Calculated properties

PBEsol+D3(BJ) gives orthorhombic InCu2 [#63] (+1% biaxial strain in the (001) plane) a volume of 14 Å³/atom.